Simulation summary

Formula	Symmetry	System	Theory	Remark	Result
monoclinic hafnium oxide	P2_1/c	tin substituting for hafnium (Sn_Hf), charge +1, spin 1/2, about C1 symmetry, nucleus: O with 3 Hf at 2.04 to 2.20 Å, 2.65 Å from the atom with the most spin	r2SCAN on HSE06 geometries	-	¹⁷O CQ -2.03 MHz; local spin population from Voronoi analysis 0.105 electrons
gas-phase reaction Al(CH3)2Cl → Al(CH3) + CH3Cl	-	-	optB88-vdW//PBE0-D3(BJ)	not checked against measurements	reaction enthalpy at 298 K 331.1 kJ mol⁻¹
bare Mo(110)	-	Cl atom (bonded to Mo) of intact adsorbed MoCl5, coverage 0.89 per nm²	r2SCAN+rVV10	may be in another magnetic state; at best metastable, as a reacted form is lower	bond length d(Cl-Mo) 2.39 Å; z − z(top heavy atom of the adsorbate-free surface) 4.6 Å
Ge(100)-(2×1), with one Cl on each dimer atom	-	etch step (*Ge)2(*GeCl)GeCl + Cl(g) → (*Ge)2GeCl2 + *GeCl• (Cl• breaking the Ge-Ge dimer bond), 1.28 nm² cell	HSE06-D3(BJ)//r2SCAN+rVV10	not checked against measurements; without the halogen atom's spin-orbit coupling	energy of reaction, separated reactants to product -1.67 eV
organosilicate glass (SiCOH) with 25% of its bridges as Si-CH2-Si (Si32C16O48H32 model)	-	one CO2 molecule, most stable location in one simulation box, center-to-nearest-atom distance in undisturbed glass: 2.94 Å, shortest contact: O···H 2.75 Å	PBE0-D3(BJ) on r2SCAN+rVV10 geometries	not checked against measurements; the glass is a bond-switching model	solution energy (relative to the free gas, negative if bound) -0.45 eV
adsorbed SiH3CH3 on Si-terminated NiSi2(111)	-	-	detailed balance with unit sticking on r2SCAN+rVV10//rev-vdW-DF2	the same calculation in rev-vdW-DF2 missed its lab check on binding energies	log10(k_des/s⁻¹) at 200 °C 12.3; log10(k_des/s⁻¹) at 300 °C 12.6; log10(k_des/s⁻¹) at 400 °C 12.8
Br atom transfer from adsorbed SiBr2N(CH3)2 to the Si-terminated (112) surface of tetragonal WSi2, leaving SiBrN(CH3)2*	-	-	rev-vdW-DF2	not checked against measurements	energy change of the surface reaction, each species adsorbed on its own -0.18 eV
reaction CH3NCH* + O* → CH3NC* + OH* on the Ru(0001) surface	-	-	r2SCAN+rVV10//rev-vdW-DF2	the same calculation in rev-vdW-DF2 missed its lab check	activation energy relative to the separately adsorbed reactants 2.03 eV